Computed values

HSE gives a (101)-oriented chalcopyrite AlAgS2 surface (I-42d, #122) (terminated by S over Al, from the bulk band edges) an electron affinity (EA) of 3.80 eV.
r2SCAN+rVV10 predicts that a (100)-oriented Au3F8 surface (P2_1/c, #14) (terminated by F over F, F and Au, from the bulk band edges) has an electron affinity (EA) of 7.10 eV.